Computed values

crystal  case  functional  remark  percentage of sites favoring the +1 charge state energetically [%]  percentage of sites favoring the -1 charge state energetically [%]
amorphous indium lanthanum oxide (In:La = 5:1 in atomic ratio) with interstitial hydrogen  12 electron-trapping sites sampled, Fermi level at the CBM  DD-PBE0  a learned potential made the glass; not checked against measurements  92  8